Calculations on Cu(111) on SnO2(101) (rutile structure) with r2SCAN+rVV10 (remark: this method failed a lab check: a work of adhesion's change between two substrates) yield an interface separation energy of 1.78 J m-2, a work of adhesion (capped at twice the metal surface energy) of 1.78 J m-2 and a θc of 92 °.
With r2SCAN+rVV10, we obtain for Fm-3m Na2Te(110) on F-43m BN(110) a work of separation per unit area of 0.55 J m-2, a shortest nearest-neighbor distance across the interface of 2.45 angstrom and an interfacial dipole energy of -1.14 eV.
With r2SCAN+rVV10, we obtain for a nickel (111)/fluorite-type strontium fluoride (111) stack (remark: this method failed a lab check: a work of adhesion's change between two substrates) an interface separation energy of 0.55 J m-2, a work of adhesion (capped at twice the metal surface energy) of 0.55 J m-2 and a θc of 141 °.
Calculations on aluminum niobate (110) on copper(I) chloride (110) with r2SCAN+rVV10 yield a work of separation per unit area of 0.61 J m-2, a shortest nearest-neighbor distance across the interface of 1.88 angstrom and an interfacial dipole energy of -1.15 eV.